Crystal  Symmetry  Case  Functional  Result
monoclinic Mg2Si2As3P  C2  -  HSEsol  calculated least direct gap 1.71 eV; calculated band gap with spin-orbit coupling 1.68 eV; density 3.35 g/cm³; energy above competing phases 2 meV/atom
wurtzite-derived zinc titanium nitride  -  -  DFT-HSE06  calculated band gap 3.54 eV
hexagonal InSr3  P6_3/m  -  DFT-r2SCAN  shear modulus 10 GPa; Young's modulus 25 GPa
Ti5Al2CN2  R3m  (01-12) surface  DFT-r2SCAN  surface energy 1.90 J/m²
AlNb4C3 MAX phase  -  -  anisotropic Eliashberg theory in r2SCAN  superconducting temperature by anisotropic Eliashberg theory in r2SCAN, with any correction for spin-orbit coupling 0.4 K
monoclinic SnCu2SeS2  Cc  -  r2SCANh  volume 21.0 Å³ per atom
BaMg4Si2  Cmmm  (131) surface  DFT-r2SCAN  work function 3.67 eV
GaAl4Sb5  Imm2  -  Slack's formula on r2SCAN+rVV10's elastic constants  lattice thermal conductivity at 300 K by Slack's formula 5.52 W/(m K)